DD-r2SCAN gives a C atom occupying an O lattice site paired with a N atom occupying an O lattice site in o-HfO2 (Pca21) (most favourable atomic arrangement for each defect charge) (remark: not checked against measurements) a relaxation volume for q = +3, EF at the VBM of 6.9 Å³, a relaxation volume of the defect with charge +3, electron chemical potential at the CBM of 12.3 Å³, a slope of defect formation energy vs. (001) biaxial tensile strain, charge state +3, Fermi level at VBM of -72 meV/% and a slope of defect formation energy vs. tensile strain, uniaxial stress along [100], charge +3, Fermi level at the valence band edge of -86 meV/%.
RPBE on r2SCAN geometries predicts that vacancy-assisted Y migration in TaN (P-62m) (Ta-substitutional, in a pair with V_Ta, rich limits at Δμi = 0 or zero vacancy formation energy, whichever is reached first, without other compounds) (remark: the same calculation in r2SCAN missed its lab check; may not be converged with the cell's size; diffusion in real samples may be far faster) has a Ta-rich activation energy for diffusion via equilibrium vacancies of 5.87 eV and a N-rich activation energy for diffusion via equilibrium vacancies of 3.91 eV.